Calculated properties

Task: estimate the r2SCAN ΔSCF on r2SCAN+rVV10 geometries result for a surface Zr atom (bonded to 6 O; 1.4 Å below the adsorbate-free surface's top heavy atom) beside the adsorbed product of the step OH* + MeSO3H → O3SMe* + H2O on OH-terminated m-ZrO₂(1̄11) (4.5 bridging OH nm⁻²) (coverage 0.75 per nm²) (remark: its lab check passed, but had no case like this; the product may have lower forms; less sure for a transition metal in a compound).
Answer: core-level Zr 3d5/2 binding-energy shift (relative to the substrate's own line) 0.38 eV, initial-state part of the Zr 3d5/2 shift (relative to the substrate's own line) 0.28 eV and final-state (screening) part of the Zr 3d5/2 shift (relative to the substrate's own line) 0.10 eV

Q: What does transition-state theory on HSE06-D3(BJ)//r2SCAN+rVV10 with a ωB97M-V cluster correction give for the reaction NH2* → NH* + H* (decomposition of an adsorbed fragment; the group's H moves to a surface C atom that is two bonds from its site) at two neighbouring atoms of a step's edge (C-NH2 and bare C) on H-precovered 4H-SiC(0001) surface with bilayer steps, bare only where the reaction needs open sites (2.62 nm² cell) (remark: r2SCAN+rVV10 missed its lab check on barriers; the reference surface relaxed to a lower form)?
A: The log10 of the rate constant of crossing the barrier in s⁻¹ (1100 °C) is 8.0, the log10 of the rate constant of crossing the barrier in s⁻¹ (1350 °C) is 8.7 and the log10 of the rate constant of crossing the barrier in s⁻¹ (1600 °C) is 9.3.

Q: What does ωB97M-V/SMD//B3LYP-D4 give for hydrolytic Si–O cleavage facilitated by aqueous ethylenediamine in a Si(OSiH₃)F₂-OSiH₃ cluster representing SiO₂ (3 further explicit waters, etchant at 1 mol/L, associative path) (remark: this method missed its lab check)?
A: The Gibbs energy of the fourth transition state relative to the separated reactants (Si-O breaks, 25 °C) is 19.8 kJ/mol and the Gibbs energy of the product complex relative to the separated reactants (25 °C) is -12.5 kJ/mol.

Q: What does RPBE on rescaled r2SCAN geometries give for a free-standing 1.33 nm diameter [111] nanowire of RuAl (Pm-3m) (54 atoms per repeat, as Al27Ru27) (remark: this method missed its lab check on elements' work functions)?
A: The work function is 4.47 eV.

Q: What does CCSD(T)-corrected RPA+rSE//r2SCAN+rVV10 give for SiH4 adsorbed on α-quartz SiO2(10-10) with 7.6 vicinal silanols per nm² (coverage 0.76 per nm², intact) (remark: not checked against measurements)?
A: The adsorption energy (negative if bound) is -0.18 eV.

Q: What does r2SCAN+rVV10//rev-vdW-DF2 give for the reaction HfCl3* → HfCl2* + Cl* on Hf/N-terminated HfN(100) (remark: this method puts whole depositions too far uphill; the program warned about an electronic state)?
A: The reaction energy (each species adsorbed separately) is -0.12 eV.

Q: What does r2SCAN with HSE06 band edges + a hydrogenic model with r2SCAN's band mass give for antimony replacing germanium (Sb_Ge) in rutile germanium(IV) oxide (remark: the host's gap may be too narrow; this method missed its lab check)?
A: The transition level above valence band (+1/0) is 3.73 eV and the transition level below conduction band (+1/0) is 0.02 eV.

Q: What does ωB97M-V/C-PCM//B3LYP-D4 give for the cleavage of the Sc–N bond by aqueous HF₂⁻ in the Sc(OH)₂(H₂O)-NHSc(OH)₂(H₂O) cluster model of ScN (3 further explicit waters, etchant at 1 mol/L, a path on which the metal first binds the new group) (remark: this method missed its lab check; the metal has fewer neighbors than in many solids, so may react far more easily than its film; the metal may hold too few waters; ωB97M-V's barriers on metals are below measured ones; forms with a further bridge, which can be much lower, were left out)?
A: The Gibbs energy barrier at 25 °C (largest rise from the reactants or any minimum reached first) is 56.1 kJ/mol and the log10 of the Eyring rate per bond in s⁻¹ (25 °C, 1 mol/L of etchant) is 3.0.

Task: estimate the ωB97X-D3(BJ) result for gaseous Mo(EtCp)(CO)2(NO) (name: dicarbonyl(ethylcyclopentadienyl)(nitrosyl)molybdenum).
Answer: zero-point energy 4.566 eV

Task: estimate the ωB97M-V//ωB97X-D3(BJ) result for the post-reaction complex of the gas-phase protolysis GaF₃ + HI → GaF₂I + HF (singlet) (remark: not checked against measurements).
Answer: enthalpy at 298 K relative to the separated reactants -96.4 kJ/mol

Q: What does HSE06-D3(BJ)//r2SCAN+rVV10 give for the etch step (*Ge)(*Si)(*SiCl)GeCl + Cl2(g) → (*Si)(*SiCl)GeCl2 + *GeCl (Cl2 breaking the Ge-Ge back bond) on Si0.5Ge0.5(100)-(2×1), with one Cl on each dimer atom (at the Ge that starts bonded to Cl at 2.16, Si at 2.40, Si at 2.47 and Ge at 2.44 Å, whose 2.44 Å bond breaks, 1.22 nm² cell) (remark: r2SCAN+rVV10 missed its lab check on barriers; a lower path may exist; one random arrangement of the alloy)?
A: The activation barrier (from the adsorbed state) is 1.60 eV, the transition-state energy (relative to the separated reactants) is 1.40 eV, the reverse barrier is 2.60 eV and the overall barrier (largest rise from any state to a later one) is 1.60 eV.

Q: What does scalar-relativistic r2SCAN give for the Ge–Ba pair (neutral atoms, isolated) (lowest electronic state found, the interaction energy over the bare nuclei's repulsion) (remark: not checked against measurements)?
A: The screening function (2.2 Å apart) is -2.22e-06, the screening function (2.4 Å apart) is -0.000108 and the screening function (2.6 Å apart) is -0.000179.

Task: estimate the DFT (r2SCAN) result for a vacant oxygen site neighboring sulfur replacing oxygen (Va_O–S_O) in β-gallium sesquioxide (C2/m) (charge 0, on the O site with 3 Ga at 1.84 to 1.94 Å).
Answer: Bader charge of O (mean over 2 atoms 4.4 Å from the defect's centre) -1.31 e

Task: estimate the scalar-relativistic r2SCAN result for an isolated pair of neutral Cr and Ir atoms (lowest electronic state found, positive if the Ir end is positive).
Answer: dipole moment (0.3 Å apart) 0.03 D, dipole moment (0.35 Å apart) 0.55 D, dipole moment (0.4 Å apart) -2.30 D, dipole moment (0.45 Å apart) 0.76 D, dipole moment (0.5 Å apart) -1.24 D and dipole moment (0.6 Å apart) -0.69 D

Q: What does ωB97X-D3(BJ) give for gaseous Re(OH)3⁻ (quartet, anion of: trihydroxorhenium)?
A: The Hirshfeld charge on the Re atom is -0.03 e, the least positive Hirshfeld charge on one hydroxo ligand is -0.33 e, the most positive Hirshfeld charge on one hydroxo ligand is -0.32 e, the Hirshfeld spin population on the Re atom is 2.66, the lowest Hirshfeld spin population on one hydroxo ligand is 0.07 and the highest Hirshfeld spin population on one hydroxo ligand is 0.14.

Task: estimate the DFT (r2SCAN) result for diffusion of interstitial silver in corundum (aluminum(III) oxide) (path: the lowest for long-range travel, charge +2) (remark: a rival form or path lies close; the supercell may bias an open shell's anisotropy; not checked against measurements).
Answer: lowest principal value of the saddle's elastic dipole less the ground state's orientation average (positive if it expands the crystal) -1.1 eV, middle principal value of the saddle's elastic dipole less the ground state's orientation average (positive if it expands the crystal) 4.1 eV and highest principal value of the saddle's elastic dipole less the ground state's orientation average (positive if it expands the crystal) 19.7 eV

Task: estimate the RPBE//rev-vdW-DF2 result for HCOOH* + Cl* → HCOO* + HCl* on Rh(111) predosed to 6.0 Cl per nm² (1.01 nm² cell) (remark: not checked against measurements).
Answer: reaction energy (each species adsorbed separately) 0.51 eV

Task: estimate the DFT (r2SCAN) result for an In atom (bonded to 6 O; to 5 O without the defect; 3.79 Å from the defect) at an O vacancy holding two H (charge 0; as two H on metals; the missing O was bonded to 3 In; nearest metals In at 1.9 Å, In at 2.1 Å, In at 2.1 Å, In at 3.7 Å and In at 3.7 Å) in amorphous In-Ga oxide (In:Ga = 3:1) (remark: such values missed their lab check, which had only other elements; a learned potential made the glass).
Answer: quadrupole coupling C_Q of ¹¹⁵In -364 MHz and field-gradient asymmetry η 0.57

Q: What does rev-vdW-DF2 give for the reaction Ni(PF3)2* → Ni(PF3)* + PF3* on Ni/Si-terminated NiSi(111) (remark: this method missed its lab check)?
A: The activation barrier from the adsorbed reactant is 0.39 eV.

Task: estimate the r2SCAN+rVV10//rev-vdW-DF2 result for N(CH₃)₂ on Si-terminated tetragonal MoSi₂(112) with 14.5 preadsorbed Si atoms/nm² (1.65 nm² cell) (remark: the same calculation in rev-vdW-DF2 missed its lab check on clean surfaces; the surface itself rearranges; the search may have missed a lower arrangement of the layer).
Answer: formation energy (against CH4(g), NH3(g) and H2(g)) 0.70 eV

Task: estimate the hybrid DFT (HSE06) result for Cl on Te's site in trigonal Te (P3121) (with the pure elements as reservoirs) (remark: an unsure finite-size correction; not checked against measurements).
Answer: formation energy with Fermi level in mid gap 0.06 eV, most stable charge with Fermi level in mid gap 1 e, formation energy with Fermi level at valence band top (charge +1) -0.31 eV, formation energy with Fermi level at valence band top (charge 0) 0.07 eV and formation energy with Fermi level at valence band top (charge -1) 0.53 eV

Task: estimate the scalar-relativistic r2SCAN result for the Be–Mn pair (neutral atoms, isolated) (lowest electronic state found, positive if the Mn end is positive).
Answer: dipole moment (0.8 Å apart) 2.71 D, dipole moment (0.9 Å apart) -1.00 D, dipole moment (1 Å apart) 0.36 D, dipole moment (1.1 Å apart) 1.26 D, dipole moment (1.2 Å apart) 1.72 D and dipole moment (1.3 Å apart) 1.88 D

Task: estimate the rev-vdW-DF2 result for Al(CH₂CHCH₂)(N(CH₃)₂)2 adsorbed at the IrAl(110) facet with mixed aluminum and iridium termination (remark: this method missed its lab check).
Answer: adsorption energy (negative if bound) -3.59 eV and formation energy (against Al(s), CH4(g), NH3(g) and H2(g)) 3.08 eV

Task: estimate the TASK result for substitutional W on the In site near the amorphous Al₂O₃/bixbyite In₂O₃(001) interface (3.7 Å into the bixbyite In2O3 from interface 1) (remark: one site in one model; the same calculation in HSE06 missed its lab check).
Answer: transition level above valence band of bixbyite In2O3 (+3/+2) 1.91 eV